InGaO3 in #161, +1.5% [0001] uniaxial strain
functional: MACE-MPA-0 (machine-learned potential)
wavenumber of the lowest-lying optical phonon at the Brillouin zone centre (negative if imaginary): 125.5 1/cm

ordered AlSb0.5As0.5 in #115
functional: LDA
wavenumber of the lowest-lying optical phonon at the Brillouin zone centre (negative if imaginary): 76.96 1/cm

PbV2SnO6 in #225
functional: PET-OMat-S (machine-learned potential)
wavenumber of the lowest-lying optical phonon at the Brillouin zone centre (negative if imaginary): -485.9 1/cm

ZnGeN2 (zinc germanium dinitride) in #160, under biaxial strain of -0.8% in the (0001) plane
functional: PW91
wavenumber of the lowest-lying optical phonon at the Brillouin zone centre (negative if imaginary): 120.5 1/cm